CsCl-type LiAg
functional: r2SCAN
computed E$_{gap}$: 0.0 eV

Ca3SiN in Pm-3m, on the lattice of Ca3GeN
functional: PBEsol
electron MFP at room temperature: 3.657 nm